DFT results

Q: What does LDA give for monoclinic C2H12B2N2 (space group P2_1/c, No. 14) (P = 4 GPa)?
A: The computed min. direct gap is 5.996 eV.

Q: What does SG4 give for cubic Pb6SiO8 (space group F-43m, No. 216)?
A: The computed min. direct gap is 2.450 eV.

Q: What does HSE06 give for moissanite-6H (silicon carbide) (applied [11-20]–[1-100] shear of +3.6%)?
A: The computed min. direct gap is 4.036 eV, the hole effective mass (harmonic mean over directions) is 0.622 m_e, the strain energy per atom is 8.561 meV atom⁻¹ and the shearing stress (τ) is 7.419 GPa.
As measured, SiC (6H, P63mc) has a hole mass of 1 m_e (p-type, Hall measurements). As measured, unstrained SiC (cubic, F-43m) has a smallest direct gap of 6.0 eV (300 K).

Q: What does B1WC give for cubic Rb3CoH6 (space group Fm-3m, No. 225)?
A: The computed min. direct gap is 3.888 eV and the median photon energy hν for optical transitions is 8.882 eV.